compound, symmetry, case, theory, result, measured
V3Mo3Sb2 (10-10), "R32, rhombohedral", 4.1 Å thin film, DFT-LDA, work function 4.37 eV, -
TiO2-II (110), -, 7.0 Å thin film, r2SCAN meta-GGA, surface energy 1.00 J/m2, "TiO2 (rutile, P42/mnm): mean surface energy 2.2 J/m² (anhydrous surface)"
In5SnSbAs2Te, "P1, triclinic", -, r2SCAN meta-GGA, formation energy -0.28 eV/atom, -
ZrS3, "P21/m, monoclinic", -, rev-vdW-DF2, calculated smallest direct gap 1.190 eV, "smallest direct gap 2.57 eV (ZrSe3 type, single crystal, E perpendicular to b, optical absorption)"